Task: estimate the DFT-r2SCAN result for a Si dangling bond (two O neighbors and one Si neighbor) near the interface between SiO$_2$ and Si$_{0.75}$Ge$_{0.25}$(110) pseudomorphically strained to Si (1.4 Å into the amorphous SiO2 from interface 1, total charge -1, reaction: Si-H → H in one of that atom's back bonds) (remark: one path at one site in one model; the bonds that change differ from those named; an end point may not be fully relaxed; the same calculation in HSE06 missed its lab check).
Answer: energy of the transition state relative to the neutral passivated site alone and an electron at the conduction edge of Si0.75Ge0.25 2.79 eV